Calculated properties

O vacancy–H complex in the interface region of Al2O3 on the As-terminated (001) surface of In0.5Ga0.5As, 1.8 Å deep in a-Al2O3 from interface 1 (top As-terminated (001) surface of In0.5Ga0.5As) / HSE06 hybrid DFT (remark: one site in one model; this method missed its lab check) / isotropic Al-27 hyperfine coupling of the atom with the most spin (charge state 0): 515.6 MHz
near-interfacial H_i defect in an a-HfO2/a-Al2O3 stack, on the a-Al2O3 side, 1.9 Å from interface 1, bonds: 1 O at charge +1, 2 Al at charge -1 / HSE06 hybrid DFT (remark: one site in one model; the H stays a proton, with its electrons on the stack's own atoms; this method missed its lab check) / isotropic Al-27 hyperfine coupling of the atom with the most spin (charge state 0): 568.8 MHz